compound; space group; case; method; remark; result
bare (111) face of copper; -; "reaction HfCp(NMe2)3 → C11H22HfN3* + H* (by C-H scission; HfCp(NMe2)3 = (cyclopentadienyl)tris(dimethylamido)hafnium) at a full inhibitor layer of butanethiol (bound by BuSH → C4H9S* + ½ H2; 6.1 per nm²), less one molecule per cell,, 1.48 nm² of surface per supercell"; r2SCAN+rVV10; "a surface atom is drawn up, over an unknown barrier; an unconfirmed saddle"; "transition-state Bader charge of the reacting Cu atom 0.47 e; transition-state Bader charge of the reacting C atom 0.55 e; transition-state Bader charge of the reacting H atom -0.33 e"
amorphous oxide with a metal composition of In:Ga:Zn = 4:2:3; -; O atom (bonded to 1 Ga and 3 Zn at 1.96 to 2.10 Å), quenched, defect-free, sample ID 5; HSE06 on r2SCAN geometries; "such values missed their lab check; a learned potential made the glass"; nuclear quadrupole coupling constant C_Q of ¹⁷O 3.00 MHz
Nb; Im-3m; nitrogen in an interstitial position, preferred site, N with 6 Nb nearest neighbors, NH3 as N source and H2 as by-product; PBEsol on rescaled r2SCAN geometries; the same calculation in r2SCAN missed its lab check on heats of solution; "solution energy without ZPE correction -1.53 eV; solution energy E_sol with r²SCAN ZPE -1.95 eV"
H atom transfer from adsorbed AlH3Cl to the Al-terminated θ-CuAl2(001) surface, leaving AlH2Cl*; -; -; r2SCAN+rVV10//rev-vdW-DF2; the same calculation in rev-vdW-DF2 missed its lab check; transition-state energy relative to the adsorbed reactant 0.63 eV
wurtzite AlN; P63mc; interstitial Au; r2SCAN with HSE06 band edges; "a lower state may be missing; a further charge may be stable"; "most positive thermodynamically stable charge state 2 e; lowest thermodynamically stable charge state -1 e"
a-Al2O3 with F coverage of 7.2 nm⁻²; -; "surface Al atom (bonded to F and 3 O, and to N of the adsorbate; 1.5 Å below the adsorbate-free surface's top heavy atom) beside intact adsorbed SiMe3(NMe2), coverage 0.90 × 10¹⁴ cm⁻²"; r2SCAN+rVV10; "one small patch, and a learned potential made the glass; the surface is metastable, as it has a lower form; a bond of the surface opens"; "Al-F bond distance 1.82 Å; shortest Al–O bond 1.83 Å; maximum Al–O bond length 1.95 Å; Al–N bond length to the adsorbate 2.02 Å"
non-crystalline HfO2 with 6.7 surface OH groups per square nanometer; -; phenylphosphonic acid adsorbed, in-plane cell area 1.19 nm², pressure of the gas 10 Pa; transition-state theory on HSE06-D3(BJ)//r2SCAN+rVV10; "not checked against measurements; one patch of a glass that a learned potential made"; log10 θ_mol,eq (fractional, non-reactive) at 250 °C 0.0
beta-Si3N4 (0001) surface, 6.0 NH2/nm² + 6.0 NH/nm²; -; reaction N-H* + Ta(NtBu)(NEt2)3 → N-Ta(NtBu)(NEt2)2* + HNEt2 (first ligand exchange), slab model with a 1.50 nm² lateral cell; rev-vdW-DF2//r2SCAN+rVV10; not checked against measurements; "reactant adsorption energy (negative if bound) -0.82 eV; reaction energy ΔE, separated reactants → separated products -0.47 eV; E_rxn at the most stable site found (separated products vs. separated reactants) -0.58 eV; energy of the adsorbed products relative to the separated reactants, before desorption 0.12 eV"
interstitial F in a non-crystalline In-Ga-Zn mixed oxide (In:Ga:Zn = 2:3:1 by moles of metal); -; EF at the CBM, referenced to ½F2; HSE06 (relaxed in HSE06); "a learned potential made the glass; not checked against measurements"; σ of the defect formation energy E^f over all sampled sites for q = -1 0.31 eV
the reaction C2H4* + O* → CH2CH* + OH* on Mo(110); -; -; harmonic transition-state theory on r2SCAN+rVV10//rev-vdW-DF2; the same calculation in rev-vdW-DF2 missed its lab check on barriers; "log10 of the forward rate constant in s⁻¹ at 200 °C, per site at unit coverages -1.8; log10 of the forward rate constant in s⁻¹ at 300 °C, per site at unit coverages 0.8; log10 of the forward rate constant in s⁻¹ at 400 °C, per site at unit coverages 2.7; log₁₀(k_−1/s⁻¹), reverse step, per site with θ = 1 for each reacting adsorbate, T = 300 °C 6.1"
amorphous oxide with a metal composition of In:Ga:Zn = 5:1:3; -; "O atom (bonded to 2 In, 1 Ga and 1 Zn; 3.13 Å from the defect) at interstitial H (charge +1; as a hydroxyl; nearest metals In at 2.6 Å, Zn at 2.6 Å, In at 2.6 Å, In at 2.6 Å and In at 2.7 Å)"; r2SCAN; "not checked against measurements; a learned potential made the glass; without the cell's charged background, about 0.2 eV higher per unit of positive charge; with the core hole its sign may differ"; "initial-state O 1s core-level binding energy shift relative to the O average in the defect-free film 0.18 eV; O 1s BE shift (initial state only, same atom, defective minus pristine) 0.10 eV"
reaction of Si(OH)(CH3)(SiH3)2 with HF in water to give SiF(OH)(CH3)(SiH3) and SiH4; -; non-ionized species at 1 mol·L⁻¹ in pure water, solvent not modeled explicitly; ωB97M-V/C-PCM//B3LYP-D4; checked against only a few measurements; free-energy change ΔG from reactants to products at 25 °C -156.3 kJ/mol